DFT results

Calculations on AlNb2C MAX phase with PBE yield a heat of formation of -0.60 eV/atom. With PBE+D3(BJ), we obtain for ordered In0.5Ga0.5S (R3m) a heat of formation of -0.62 eV/atom. Calculations on Mo3ZrS8 (P-6m2) with PET-OMAD-S (machine-learned potential) (remark: doubtful: it includes the strain energy of another functional's geometry) yield a heat of formation of -1.03 eV/atom. With MS2, we obtain for SnSiC2 (P3m1) (P3m1 order with 38% unlike pairs) (remark: doubtful: it includes the strain energy of another functional's geometry) a heat of formation of 0.42 eV/atom. Calculations on NbBiCa4S8 (C2/m) with revPBE (remark: doubtful: it includes the strain energy of another functional's geometry) yield a heat of formation of -1.28 eV/atom. With PET-OMAD-S (machine-learned potential), we obtain for CGeSi14 (P-42m) a heat of formation of 0.06 eV/atom. Calculations on Ga2AlN3 (P3m1) (P3m1 order with 33% unlike pairs) with r2SCAN+D3(BJ) (remark: doubtful: it includes the strain energy of another functional's geometry) yield a heat of formation of -1.05 eV/atom. Calculations on Hf2TiNbN4 (Imma) (Imma order with 46% unlike pairs) with r²SCAN yield a heat of formation of -1.79 eV/atom. With SevenNet-0 (machine-learned potential), we obtain for TaBiPb2O6 (R-3) a heat of formation of -1.78 eV/atom. With PBE, we obtain for Zn6TiSrGe3 (P-6) (remark: doubtful: it includes the strain energy of another functional's geometry) a heat of formation of -0.16 eV/atom. Calculations on ordered MgS0.75Te0.25 (Cm) with revPBE yield a heat of formation of -1.21 eV/atom. Calculations on AlMnF5 (Cmcm) with PBE+U yield a heat of formation of -3.49 eV/atom.